{"formula": "C4N5Te3", "sg": "P-1", "case": "at 4.5 GPa", "xc": "rVV10", "length of lattice vector a [Å]": 3.984, "length of lattice vector b [Å]": 8.979, "lattice parameter c [Å]": 9.977, "mass density [g cm⁻³]": 4.860, "mean nearest-neighbor separation [Å]": 1.555, "average Te-site bond length (2 nearest neighbors) [Å]": 2.061}